DFT results

Task: estimate the optB88-vdW//r2SCAN+rVV10 result for MoO2Cl2 adsorbed on a full inhibitor layer of (dimethylamino)trimethylsilane (bound by SiMe3(NMe2) + H* → SiC3H9* + C2H7N; 2.8 per nm²) on a-SiO2 with an OH site density of 4.1 sites/nm² (1.45 nm² cell) (remark: not checked against measurements; one patch of a glass that a learned potential made; the slab has a lower form).
Answer: adsorption energy of the intact molecule, negative when bound -0.57 eV

Q: What does ωB97M-V//r2SCAN+rVV10 give for Mo(CO)6 adsorbed on a full inhibitor layer of acetylacetone (enol) (bound by Hacac + NH2* → C5H7O2* + NH3; 3.4 per nm²), less one molecule per cell, on amorphous Si3N4 with 4.3 NH2 and 4.3 NH per nm² (1.16 nm² cell) (remark: not checked against measurements; one patch of a glass that a learned potential made; the slab has a lower form)?
A: The adsorption energy of the intact molecule, negative when bound is -0.72 eV.